According to SevenNet-0 (machine-learned potential), Pt5Ni7 (C2/m) has a volume of 13.0 Å³/atom.